Calculated properties

MACE-MPA-0 (machine-learned potential) run on TeMoO6 (P4/mmm) (remark: without LO-TO splitting) finished: highest-frequency Γ mode without LO–TO splitting = 754 cm-1
DFT (PBE) run on CaPb2PSb (P3m1) (remark: without LO-TO splitting) finished: highest-frequency Γ mode without LO–TO splitting = 230 cm-1